Simulation summary

[PBEsol] trigonal CsSnSb (space group P3m1, No. 156): elastic stiffness coefficient c13 = 15.39 GPa, elastic stiffness coefficient c33 = 30.35 GPa, elastic stiffness coefficient c44 = 16.02 GPa, Hill-averaged Poisson ratio = 0.274, speed of sound (longitudinal, polycrystalline) = 2.760 km s⁻¹, isotropic aggregate VS = 1.539 km s⁻¹
[PBEsol] tetragonal MgCuAl (space group I4mm, No. 107): elastic stiffness coefficient c13 = 67.56 GPa, elastic stiffness coefficient c33 = 91.85 GPa, elastic stiffness coefficient c44 = 39.95 GPa, unscreened plasma energy averaged over polarisation directions = 7.746 eV, ab-plane unscreened plasma frequency = 7.480 eV, ωp ∥ c = 8.251 eV
[PBEsol] hexagonal Nb3CoAl3Ga2 (space group P-62m, No. 189): elastic stiffness coefficient c13 = 126.8 GPa, elastic stiffness coefficient c33 = 221.2 GPa, elastic stiffness coefficient c44 = 116.8 GPa, largest on-site spin moment = 0.405 Bohr magnetons, Hill-averaged Poisson ratio = 0.299, speed of sound (longitudinal, polycrystalline) = 6.111 km s⁻¹
[PBEsol] NbPtCu (space group P-6m2): elastic stiffness coefficient c13 = 107.9 GPa, elastic stiffness coefficient c33 = 453.1 GPa, elastic stiffness coefficient c44 = 56.55 GPa, unscreened plasma energy averaged over polarisation directions = 6.199 eV, ab-plane unscreened plasma frequency = 5.651 eV, ωp ∥ c = 7.170 eV
[PBEsol] tetragonal LiZn2InO4 (space group I-42m, No. 121): elastic stiffness coefficient c13 = 93.99 GPa, elastic stiffness coefficient c33 = 137.0 GPa, elastic stiffness coefficient c44 = 52.72 GPa, Hill-averaged Poisson ratio = 0.363
[PBEsol] Mg2AuAg (space group P4/mmm): elastic stiffness coefficient c13 = 75.32 GPa, elastic stiffness coefficient c33 = 97.52 GPa, elastic stiffness coefficient c44 = 58.90 GPa, unscreened plasma energy averaged over polarisation directions = 8.217 eV, ωp ∥ c = 8.201 eV, direction-averaged ρλ = 9.428 10⁻¹⁶ Ω m²
[PBEsol] rhombohedral ScSbO3 (space group R3m, No. 160): elastic stiffness coefficient c13 = 44.40 GPa, elastic stiffness coefficient c33 = 105.2 GPa, elastic stiffness coefficient c44 = 23.89 GPa, Hill-averaged Poisson ratio = 0.325, speed of sound (longitudinal, polycrystalline) = 5.194 km s⁻¹, isotropic aggregate VS = 2.644 km s⁻¹
[rVV10] trigonal WTiS3Te (space group P3m1, No. 156): elastic stiffness coefficient c13 = 14.10 GPa, elastic stiffness coefficient c33 = 59.25 GPa, elastic stiffness coefficient c44 = 8.05 GPa, largest on-site spin moment = 0.092 Bohr magnetons, Hill-averaged Poisson ratio = 0.285
[rVV10] trigonal ZnAt2 (space group P-3m1, No. 164): elastic stiffness coefficient c13 = 11.37 GPa, elastic stiffness coefficient c33 = 29.36 GPa, elastic stiffness coefficient c44 = 3.97 GPa, Hill-averaged Poisson ratio = 0.359
[HSE06] Pb2ZrHfO6 (space group R3m): elastic stiffness coefficient c13 = 79.42 GPa, elastic stiffness coefficient c33 = 196.6 GPa, elastic stiffness coefficient c44 = 54.10 GPa, Hill-averaged Poisson ratio = 0.293, speed of sound (longitudinal, polycrystalline) = 4.975 km s⁻¹, isotropic aggregate VS = 2.691 km s⁻¹
[PBEsol] rhombohedral LiBiTe2 (space group R-3m, No. 166): elastic stiffness coefficient c13 = 21.66 GPa, elastic stiffness coefficient c33 = 49.80 GPa, elastic stiffness coefficient c44 = 21.56 GPa, Hill-averaged Poisson ratio = 0.248, speed of sound (longitudinal, polycrystalline) = 2.995 km s⁻¹, isotropic aggregate VS = 1.732 km s⁻¹
[PBEsol] rhombohedral RbLi2P (space group R-3m, No. 166): elastic stiffness coefficient c13 = 0.30 GPa, elastic stiffness coefficient c33 = 39.96 GPa, elastic stiffness coefficient c44 = 5.61 GPa, Hill-averaged Poisson ratio = 0.221